Within rSCAN, PdB3P3 in Amm2 is found to have a theoretical band gap of 0.00 eV.
WAsBr in P-6m2 was studied in LDA, where its average DOS within approximately ±0.2 eV of the Fermi level equals 0.751 states/eV per atom.
Mn3Ge in Pm-3m was studied in PBEsol, where its E_form equals -0.07 eV atom⁻¹.
GePb3C3Sn in P3m1 was studied in optB86b-vdW, where its average DOS within approximately ±0.2 eV of the Fermi level equals 0.212 states/eV per atom.
CoCaF4 in Cmmm was studied in PBEsol, where its net magnetic moment μ equals 0.50 μB per atom.
Within LDA, V5ZrCN5 in P3m1 (remark: doubtful: it includes the strain energy of another functional's geometry) is found to have an E_form of -1.29 eV atom⁻¹.
Experiment gives BeSe (F-43m) a bulk modulus of 92.2 GPa. wurtzite BeSe was studied in PBEsol, where its incompressibility equals 79 GPa.
Tl2PbSnF6 in P4/mmm was studied in PBEsol, where its E_form equals -1.93 eV atom⁻¹.
SrFe2P4O14 in P-1 (-1.5% biaxial strain in the (001) plane) was studied in rSCAN (remark: not the ground state; doubtful), where its electron effective mass m* equals 7.91 m_e.
ThGeO4 in I41/a (-1.5% biaxial strain in the (001) plane) was studied in PBEsol, where its electron effective mass m* equals 0.58 m_e.
Within PBE+U, Mn3RbCs2F9 in P6_3/mmc is found to have a unit cell dimension a of 6.285 Å and a unit-cell edge length c of 15.28 Å.
Within PBEsol, antiperovskite GaMn3C in Pm-3m is found to have an E_form of -0.19 eV atom⁻¹.